Simulation summary

compound, symmetry, functional, computed band gap [eV]
LiBaSb, "P6_3/mmc, No. 194", HSE06, 1.30